NbRu5CoAl5 (space group I-4m2) by rev-vdW-DF2 -> D(E) averaged from about 0.4 eV below to about 0.4 eV above EF 0.590 states/eV per atom
Ag5Au2 (space group C2/m) by DFT-PBEsol -> V/N 16.7 Å3/atom
Cr7Ir (space group P4/mmm) by SevenNet-0 (machine-learned potential) -> formation energy -0.09 eV/atom
Nb3Ta2Mo2 (space group R-3m) by r2SCAN+SOC -> V/N 17.2 Å3/atom
C2H3N (space group P2_1/c), at 3 GPa by r2SCAN+D3(BJ) (remark: doubtful) -> hole conductivity effective mass (directional harmonic mean) 3.018 m_e
LaY2O4 (space group Cmcm) by DFT-r2SCAN -> unit-cell edge length a 3.357 Å, length of lattice vector b 11.21 Å, c-axis lattice parameter 11.02 Å, density 6.097 g/cm³, mean nearest-neighbor separation 2.298 Å, minimum distance from O to its nearest neighbors 2.231 Å
CaCuCl6 (space group R-3) by GAM -> degree of spin polarisation around EF 14.66 %, highest spin moment of any atom 0.361 μB
ZrPt5Ag2 (space group I4/mmm) by EAM (force field) (remark: without LO-TO splitting) -> top zone-centre optical mode 203 cm⁻¹
SnCl2F (space group I4/mmm) by DFT-r2SCAN (remark: doubtful) -> hole conductivity effective mass (directional harmonic mean) 0.536 m_e
WZrTe4 (space group Cmm2) by vdW-DF (remark: doubtful: it includes the strain energy of another functional's geometry) -> formation energy -0.26 eV/atom
CTe2 (space group Pbcn), at 0.5 GPa by HSE06+D3 -> unit-cell edge length a 6.422 Å, length of lattice vector b 8.308 Å, c-axis lattice parameter 7.804 Å, density 4.263 g/cm³, mean nearest-neighbor separation 1.895 Å, minimum distance from C to its nearest neighbors 1.895 Å
MnCuNi2Al4 (space group P4/mmm) by DFT-r2SCAN -> V/N 12.5 Å3/atom
Fe2Co9Pd (space group P3m1) by DFT-PBEsol -> calculated energy gap 0.00 eV
Ca5Cd4Al (space group P4/mmm) by DFT-PBEsol -> C44 35.19 GPa, Poisson's ratio from the Hill-averaged bulk and shear moduli 0.238, aggregate compressional wave velocity VP 3.975 km s⁻¹, polycrystalline transverse sound velocity 2.330 km s⁻¹, Debye temperature derived from elastic moduli 258.3 K
Rb4BeAsP (space group Cm) by MS1 (remark: doubtful: it includes the strain energy of another functional's geometry) -> formation energy -0.44 eV/atom
ScSiGeTaO8 (space group I-4m2), +1.6% biaxial strain in the (001) plane by B3LYP -> calculated energy gap 5.66 eV